DFT results

* Ca-Fe-Al compound CaFe4Al8 in I4/mmm, tetragonal, neutral vacant Al site (Va(Al)) (10-fold site), 26-site supercell: PBEsol (remark: doubtful: it relaxed to a cell whose proportions differ from the given one's by over 8%) electronic DOS in a window of about ±0.4 eV centered on the Fermi energy 0.662 states/eV per atom, spin polarisation near the Fermi level -24.49 %, total spin magnetic moment of the cell 10.78 Bohr magnetons, maximum atom-resolved spin moment 1.474 Bohr magnetons